Calculated properties

compound  space group  system  theory  remark  result
arsenic(III) selenide  No. 12  Au incorporated on the As sublattice, 4i Wyckoff site, 3 Se neighbours, mean distance 2.47 Å  hybrid DFT (HSE06)  a lower state may be missing; spin-orbit coupling matters here, and is left out; less sure for a partly filled d or f shell; this method missed its lab check  transition level ε(0/2−) measured from the VBM 0.37 eV; transition level ε(0/2−) measured down from the CBM 0.65 eV
ferroelectric LN  No. 161  Sn incorporated on the Nb sublattice  r2SCAN with HSE06 band edges + a polaron self-interaction correction  a charge may not be stable; the host's gap is unsure; the carriers probably lie mostly on the host's atoms; this method missed its lab check  transition level ε(+/0) measured from the VBM 1.13 eV; transition level ε(+/0) measured down from the CBM 3.90 eV
rhombohedral barium titanium oxide  -  Bi incorporated on the Ti sublattice  r2SCAN with HSE06 band edges  spin-orbit coupling matters here, and is left out; the host's gap is unsure; this method missed its lab check  transition level ε(+/−) measured from the VBM 2.07 eV; transition level ε(+/−) measured down from the CBM 1.89 eV
ordered GeSe$_{0.75}$S$_{0.25}$  No. 2  Pt incorporated on the Ge sublattice, chemically ordered alloy, 2i lattice site, coordination shell of 1 S and 2 Se with mean radius 2.53 Å  hybrid DFT (HSE06)  spin-orbit coupling matters here, and is left out; less sure for a partly filled d or f shell  transition level ε(0/2−) measured from the VBM 0.80 eV; transition level ε(0/2−) measured down from the CBM 0.67 eV
4H-silicon carbide  -  Al incorporated on the Si sublattice next to F at an interstitial site, lowest-energy configuration for each charge state  DFT (r2SCAN)  the pair may not be bound; its two charges lie on unlike sites or axes; not checked against measurements  transition level ε(0/2−) measured from the VBM 1.19 eV; pressure coefficient of ε(0/-2) − E$_V$ 0 meV/GPa; rate of change with pressure of E$_C$ − E$_T$ for the (0/-2) level 3 meV/GPa
cubic scandium(III) oxide  No. 206  Au at an interstitial site  DD-RSH-CAM  a lower state may be missing; spin-orbit coupling matters here, and is left out; less sure for a partly filled d or f shell; the host's gap may be too wide; this method missed its lab check  transition level ε(3+/2+) measured from the VBM 1.82 eV; transition level ε(3+/2+) measured down from the CBM 5.46 eV; transition level ε(2+/+) measured from the VBM 2.27 eV; transition level ε(2+/+) measured down from the CBM 5.00 eV; transition level ε(+/−) measured from the VBM 4.75 eV; transition level ε(+/−) measured down from the CBM 2.53 eV
quartz-type germanium oxide  -  Pt at an interstitial site  r2SCAN with HSE06 band edges  a lower state may be missing; spin-orbit coupling matters here, and is left out; less sure for a partly filled d or f shell; an unsure finite-size correction; the host's gap may be too narrow  transition level ε(3+/2+) measured from the VBM 1.06 eV; transition level ε(3+/2+) measured down from the CBM 4.42 eV
extra Ir atom in phosphosilicate glass with one P to eight Si  -  mean over the most stable site of each cell  r2SCAN+rVV10 on r2SCAN geometries  not checked against measurements; the glass is a bond-switching model; inside a band  transition level ε(3+/2+) measured from the VBM -0.54 eV